According to optB88-vdW//r²SCAN+rVV10, HfCl4 adsorbed on a full inhibitor layer of 1,3-diisopropylimidazol-2-ylidene (bound by IiPr → C9H15N2* + ½ H2; 1.3 per nm²), less one molecule per cell, on clean W(110) (1.48 nm² periodic slab model) (remark: not checked against measurements) has a non-dissociative adsorption energy (negative if bound) of -2.94 eV.
At the HSE06-D3(BJ)//r²SCAN+rVV10 level, MoCl5 adsorbed on a full inhibitor layer of 1,2,4-triazole (bound by triazole + OH* → C2H2N3* + H2O; 2.7 per nm²), less one molecule per cell, on amorphous Al$_2$O$_3$ film surface with an areal OH density of 7.2/nm² (1.11 nm² periodic slab model) (remark: not checked against measurements; includes a rearrangement of the surface; one patch of a glass that a learned potential made; the slab has a lower form) shows a non-dissociative adsorption energy (negative if bound) of -1.89 eV.
According to ωB97M-V//r²SCAN+rVV10, (cyclopentadienyl)tris(dimethylamido)hafnium adsorbed on amorphous SiO$_2$ with 4.1 Si-CH$_3$ groups/nm² (1.45 nm² periodic slab model) (remark: not checked against measurements; one patch of a glass that a learned potential made; the slab may have a lower form) has a non-dissociative adsorption energy (negative if bound) of -0.85 eV.
According to rev-vdW-DF2//r²SCAN+rVV10, bis(ethylcyclopentadienyl)ruthenium adsorbed on a full inhibitor layer of butanethiol (bound by BuSH + OH* → C4H9S* + H2O; 2.7 per nm²) on amorphous TiO$_2$ film surface with an areal OH density of 4.1/nm² (1.46 nm² periodic slab model) (remark: not checked against measurements; one patch of a glass that a learned potential made) has a non-dissociative adsorption energy (negative if bound) of -0.81 eV.
At the optB88-vdW//r²SCAN+rVV10 level, Mo(CO)6 adsorbed on a full inhibitor layer of butylamine (bound by BuNH2 → C4H11N*; 1.7 per nm²), less one molecule per cell, on amorphous Si$_3$N$_4$ surface with 4.3 NH$_2$ nm⁻² and 4.3 NH nm⁻² (1.16 nm² periodic slab model) (remark: not checked against measurements; one patch of a glass that a learned potential made; the slab has a lower form) shows a non-dissociative adsorption energy (negative if bound) of -0.77 eV.
At the RPBE//r²SCAN+rVV10 level, methanethiol adsorbed on clean TiN(100) (1.16 nm² periodic slab model) (remark: not checked against measurements) shows a non-dissociative adsorption energy (negative if bound) of -0.04 eV.
At the optB88-vdW//r²SCAN+rVV10 level, HfI4 adsorbed on a full inhibitor layer of aniline (bound by aniline + OH* → C6H6N* + H2O; 4.2 per nm²), less one molecule per cell, on amorphous HfO$_2$ film surface with an areal OH density of 6.7/nm² (1.19 nm² periodic slab model) (remark: not checked against measurements; one patch of a glass that a learned potential made) shows a non-dissociative adsorption energy (negative if bound) of -0.87 eV.
At the rev-vdW-DF2//r²SCAN+rVV10 level, isopropoxodimethylaluminium adsorbed on clean Cu(111) (0.88 nm² periodic slab model) (remark: this method missed its lab check on desorption) shows a non-dissociative adsorption energy (negative if bound) of -1.14 eV.